## MgPbSe<sub>2</sub> [C2/m, No. 12], (100) face, 10.1 Å thick layer
MS1 results
electron affinity χ: 3.60 eV

## CaZnSbH [R-3m, No. 166], (11-20) face, 6.5 Å thick layer
TM results
electron affinity χ: 3.52 eV

## ZrSnS<sub>2</sub>Se<sub>2</sub> [C2/m, No. 12], 2D form, 2 monolayers
r2SCAN+D3(BJ) results
electron affinity χ: 6.18 eV

## ScHfTaO6 [P42nm], (100) surface, 9.6 Å film
DFT (LDA) results
electron affinity χ: 4.39 eV

## MgCd2Cl6 [C2/m], sheet, 3 layers
HSE06+D3 results
electron affinity χ: 3.53 eV

## In3GaP4 [I-42m], (100) surface, 11.5 Å film
r2SCAN+D3(BJ)-ATM results
electron affinity χ: 4.03 eV

## KNa<sub>2</sub>P [Pmmn, No. 59], (100) face, 9.8 Å thick layer
DFT (r2SCAN) results
electron affinity χ: 2.61 eV

## PdNiTe [Pnma, No. 62], (010) face, 3.7 Å thick layer
DFT-PBEsol results
electron affinity χ: 4.49 eV

## In2AlSb3 [Imm2], (010) surface, 6.8 Å film
DFT-PBEsol results
electron affinity χ: 4.56 eV

## ordered Mg<sub>0.5</sub>Cd<sub>0.5</sub>S<sub>0.5</sub>Se<sub>0.5</sub> [P3m1, No. 156], (11-20) face, 8.3 Å thick layer
DFT-PBEsol results
electron affinity χ: 3.97 eV

## Sc<sub>2</sub>InN<sub>3</sub> [Cmcm, No. 63], (001) face, 9.1 Å thick layer
r2SCAN+D3(BJ)-ATM results
electron affinity χ: 2.30 eV

## SrAs<sub>2</sub>O<sub>6</sub> [P6<sub>3</sub>/mcm, No. 193], (10-11) face, 5.9 Å thick layer
hybrid DFT (HSE06) results
electron affinity χ: 3.20 eV

## AlB<sub>3</sub>P<sub>2</sub>As<sub>2</sub> [P3m1, No. 156], (11-20) face, 5.1 Å thick layer
hybrid DFT (HSE06) results
electron affinity χ: 5.17 eV

## AlSiP3 [Pnma], (001) surface, 12.1 Å film
DFT (LDA) results
electron affinity χ: 4.90 eV

## WMo<sub>2</sub>S<sub>4</sub>Te<sub>2</sub> [Cm, No. 8], 2D form, 1-layer slab
r2SCAN+D3(BJ) results
electron affinity χ: 3.89 eV

## ordered Sc<sub>0.5</sub>In<sub>0.25</sub>Al<sub>0.25</sub>N [P4/mmm, No. 123], (110) face, 8.9 Å thick layer
r2SCAN+D3(BJ)-ATM results
electron affinity χ: 3.11 eV